Computed values

At the r2SCAN level, Al_N in 2H-AlN (charge state +4) (remark: such values missed their lab check, which had only other elements; metastable, as the same atoms form a lower defect) shows an Al 2p XPS binding energy shift from the pristine host (initial-state approximation, one atom 0.8 Å away from the defect center) of 3.82 eV, an initial-state Al 2p BE shift vs. the perfect crystal (avg. of 2 atoms, 2.1 Å from defect center) of 2.34 eV, an Al 2p XPS binding energy shift from the pristine host (initial-state approximation, one atom 2.5 Å away from the defect center) of 2.39 eV, an Al 2p XPS binding energy shift from the pristine host (initial-state approximation, one atom 2.9 Å away from the defect center) of 2.26 eV, an initial-state Al 2p BE shift vs. pristine bulk (one atom at 3.1 Å from the defect center, lower-valued of 2 distinct environments there) of 1.97 eV and an Al 2p BE(defective) − BE(pristine), initial state only, 2-atom mean for the higher-valued of 2 kinds of site at 3.1 Å from the defect centre of 2.25 eV.